DFT results

[DFT-r2SCAN] lead zirconate titanate 50/50 (space group P4mm): volume = 14 Å3/atom
[DFT-PBEsol] AgCuMn2Sb2 (space group P-4m2): total magnetic moment per atom = 0.0 μB per atom
[PET-MAD-S 1.6 (machine-learned potential)] SrSnSe2 (space group R-3m): volume = 29 Å3/atom
[DFT-PBEsol] NiAg2Al3 (space group P4/mmm), (001) plane strained biaxially by -1.5%: density of states within about 0.2 eV of the Fermi energy = 0.267 states/eV per atom, energy relative to the unstrained structure = 1.669 meV atom⁻¹, ⟨σ_∥⟩ (tension positive) = -0.937 GPa
[DFT-PBE] IrCu3Al8 (space group C222), (010) plane strained biaxially by -1.5%: density of states within about 0.4 eV of the Fermi energy = 0.369 states/eV per atom, ⟨σ_∥⟩ (tension positive) = -3.396 GPa
[DFT-r2SCAN] PbCaZr2O6 (space group Cmmm): heat of formation = -3.1 eV per atom
[DFT-PBEsol] Ba2RuTaO6 (space group Fm-3m), +1% [001] uniaxial strain: density of states within about 0.2 eV of the Fermi energy = 0.353 states/eV per atom, DOS spin polarization near E_F = -75.27 %, largest local magnetic moment (spin contribution) = 0.735 μ_B, energy relative to the unstrained structure = 1.022 meV atom⁻¹, uniaxial stress (+ tensile, − compressive) = 2.838 GPa
[revPBE] cubic lead(II) zirconate: CBM effective mass = 0.28 m0
[RPBE] V2SSe2 (space group P-3m1): calculated VBM–CBM gap = 0.0 eV
[DFT-PBEsol] WSO6 (space group P42_12): calculated smallest direct gap = 0.557 eV
[PET-OMAD-S (machine-learned potential)] CsSnCl2Br (space group P4/mmm), (001) plane strained biaxially by +2%: volume = 36 Å3/atom
[DFT-PBE] BaPbZr2O6 (space group Pmm2), +0.8% [001] uniaxial strain: CBM effective mass = 0.68 m0
[DFT-PBEsol] InGaAl2O6 (space group Cm), -1.5% biaxial strain in the (010) plane: volume = 11 Å3/atom
[DFT-r2SCAN] Li3VO4 (space group Pnma), +1.5% uniaxial strain along [001]: energy relative to the unstrained structure = 0.449 meV atom⁻¹, uniaxial stress (+ tensile, − compressive) = 1.091 GPa
[DFT-PBE] GaAlSb2 (space group P3m1): volume = 30 Å3/atom
[PBE+D3(BJ)] WSSe (space group P-6m2), 4.5 GPa: volume = 17 Å3/atom
[MACE-MPA-0+D3(BJ) (machine-learned potential)] WMo2S6 (space group Cm), +0.75% uniaxial strain along [010]: energy relative to the unstrained structure = 0.840 meV atom⁻¹, uniaxial stress (+ tensile, − compressive) = 2.033 GPa
[PBE+D3] KAu3S2 (space group C2/m), (001) plane strained biaxially by -1.5%: CBM effective mass = 0.39 m0
[DFT-PBE] Li4AgCl5 (space group R-3m), -1% [11-20] uniaxial strain (remark: doubtful): directionally averaged hole effective mass (harmonic mean) = 2.852 m0
[AM05] MgAl (space group R-3m), +1% uniaxial strain along [1-100]: density of states within about 0.2 eV of the Fermi energy = 0.412 states/eV per atom, avg. Fermi velocity v_F = 11.79 10⁵ m/s
[RPBE] HfZrC2 (space group Fd-3m): calculated VBM–CBM gap = 0.0 eV
[PET-OMat-S (machine-learned potential)] RuPdSi4 (space group R-3m): K_0 = 146 GPa
[rev-vdW-DF2] PbSi2C2Sn (space group P3m1), -1.2% uniaxial strain along [0001]: volume = 17 Å3/atom
[SCAN] MoNbAl4 (space group P2): density of states within about 0.4 eV of the Fermi energy = 0.724 states/eV per atom
[PET-OMat-S (machine-learned potential)] beta-mercury(II) sulfide (space group F-43m): Θ_D (elastic) = 173.1 K; vs expt.: HgS (phase not stated): Debye temperature 152 K (calorimetric, extrapolated to 0 K)
[DFT (LDA)] YTi2Ga2Sb (space group P4mm), 2 GPa: volume = 19 Å3/atom
[WC] Ag2AlGaTe4 (space group I-4): directionally averaged hole effective mass (harmonic mean) = 0.163 m0
[DFT-PBEsol] Mg3Bi (space group Pm-3m): heat of formation = -0.1 eV per atom
[PET-MAD-S 1.6 (machine-learned potential)] Pt3Se4Te2 (space group C2/m), 0.5 GPa: volume = 24 Å3/atom
[DFT-PBEsol] Mn3NiF8 (space group P2/m): cell parameter a = 4.791 angstrom, lattice parameter b = 3.208 angstrom, length of lattice vector c = 9.590 angstrom, mass density = 4.230 g cm⁻³, ⟨d_NN⟩ = 2.048 angstrom, lattice angle β of the conventional cell = 90.19 °
[HSEsol] titanium orthosilicate (space group C2), +1.5% equibiaxial strain in (001), other strain components zero: calculated smallest direct gap = 5.296 eV
[PBE+D3(BJ)] orthorhombic cupric selenide, +2.25% [001] uniaxial strain: calculated VBM–CBM gap = 0.0 eV